Simulation summary

According to G0W0 with spin-orbit coupling, rhombohedral Ca3GeSe3S (space group R3m) has a computed bandgap of 1.69 eV.